DFT results

Calculations on orthorhombic PbSi2Ge3 in C2221 with DFT-LDA (remark: doubtful: it includes the strain energy of another functional's geometry) yield a heat of formation of 0.2 eV atom⁻¹. With DFT (PBEsol), we obtain for tetragonal In4Se in P-421c a heat of formation of -0.1 eV atom⁻¹. Calculations on NaGaSSe in R3m with rev-vdW-DF2 yield a heat of formation of -0.8 eV atom⁻¹. Calculations on rhombohedral ordered ZnSn0.5Ge0.5O3 in R3 with DFT (PBE) yield a heat of formation of -1.4 eV atom⁻¹. With SevenNet-l3i5 (machine-learned potential), we obtain for hexagonal HgO in P3121 (remark: doubtful: it includes the strain energy of another functional's geometry) a heat of formation of -0.3 eV atom⁻¹. As measured, HgO (P3121) has a formation enthalpy of -89.54 kJ/mol, or -0.464 eV/atom (red hexagonal). With DFT (PBE), we obtain for rutile HfO2 a heat of formation of -3.6 eV atom⁻¹. Experiment gives HfO2 (monoclinic, P21/c) a formation enthalpy of -1117.6 kJ/mol (298 K, combustion calorimetry). Calculations on hexagonal Mg2BiTe2 in P63/mmc with optB88-vdW (remark: doubtful: it includes the strain energy of another functional's geometry) yield a heat of formation of -0.3 eV atom⁻¹. Calculations on hexagonal Zn3PbTe4 in P63mc with DFT-LDA (remark: doubtful: it includes the strain energy of another functional's geometry) yield a heat of formation of -0.1 eV atom⁻¹. With MACE-MPA-0 (machine-learned potential), we obtain for orthorhombic Ta3Hf2N5 in Amm2 a heat of formation of -1.2 eV atom⁻¹. Calculations on tetragonal MgPbO2 in P4/nmm with DFT (PBEsol) (remark: doubtful: it includes the strain energy of another functional's geometry) yield a heat of formation of -1.7 eV atom⁻¹. Calculations on Y3AlN4 in R-3m with DFT (PBEsol) yield a heat of formation of -1.6 eV atom⁻¹. Calculations on hexagonal NaPt3B in P6/mmm with DFT (PBEsol) yield a heat of formation of -0.4 eV atom⁻¹. With DFT (PBE), we obtain for rhombohedral Cs4BiNbCl12 in R-3m a heat of formation of -1.6 eV atom⁻¹. With SCAN, we obtain for orthorhombic PbSnSbF in Amm2 (remark: doubtful: it includes the strain energy of another functional's geometry) a heat of formation of -0.6 eV atom⁻¹. With DFT (PBE), we obtain for hexagonal TaTiS2Se2 in P-6m2 (remark: doubtful: it includes the strain energy of another functional's geometry) a heat of formation of -1.0 eV atom⁻¹. Calculations on Pb3CGe2 in P3m1 with DFT-LDA yield a heat of formation of 0.8 eV atom⁻¹. With MACE-MPA-0 (machine-learned potential), we obtain for hexagonal AgInS2 in P63/mmc a heat of formation of -0.3 eV atom⁻¹. With SevenNet-0 (machine-learned potential), we obtain for rhombohedral ordered Na0.5Li0.5Ta0.75Nb0.25O3 in R3 a heat of formation of -2.6 eV atom⁻¹. With MACE-MPA-0 (machine-learned potential), we obtain for PbSb2O6-type CaSb2O6 in P-31m a heat of formation of -2.1 eV atom⁻¹. With r2SCAN meta-GGA, we obtain for tetragonal LuVS4 in I41/amd a heat of formation of -1.4 eV atom⁻¹. With PET-MAD-S 1.6 (machine-learned potential), we obtain for trigonal PbSi2C2Sn in P3m1 a heat of formation of 0.1 eV atom⁻¹. With DFT (PBE), we obtain for monoclinic PdCoSi in Pm (remark: doubtful: it includes the strain energy of another functional's geometry) a heat of formation of -0.4 eV atom⁻¹. With SevenNet-l3i5+D3(BJ) (machine-learned potential), we obtain for orthorhombic AgBiSCl2 in Cmcm a heat of formation of -0.7 eV atom⁻¹. Calculations on monoclinic ZrPdS4 in P2/m with vdW-DF-C09 yield a heat of formation of -1.1 eV atom⁻¹.